DFT results

Crystal, Space group, System, Functional, Remark, Result
the gas-phase reaction RhCl(CO)2 → Rh(CO)2 + Cl, -, -, optB88-vdW//PBE0-D3(BJ), not checked against measurements, ΔH_298K of reaction 363.8 kJ/mol
bare Cu(111), -, "trichloro(cyclopentadienyl)hafnium adsorbed on a full inhibitor layer of aniline (bound by aniline → C6H6N* + ½ H2; 5.4 per nm²), 1.48 nm² cell, gas at 10 Pa", transition-state theory on rev-vdW-DF2//r²SCAN+rVV10, not checked against measurements; with estimated vibrations, "common logarithm of the fraction of sites occupied by the intact molecule at equilibrium at 250 °C, disregarding reactions -10.7"
Rh, Fm-3m, "freestanding 0.22-nm-thick (111)-oriented thin film, 1 atomic layer", DFT (r2SCAN), "magnetic here, unlike the bulk, perhaps spuriously", DOS at EF 1.84 states/(eV atom)
R-stacked bilayer of trigonal prismatic MoSe2 with the top-layer anions directly above the bottom-layer metal atoms, -, "at -4% biaxial strain, sites lettered from the bottom, anions in capitals", r²SCAN+rVV10, not checked against measurements, net number of electrons transferred per unit area from the lower layer to the upper layer 0.99 ×10¹² cm⁻²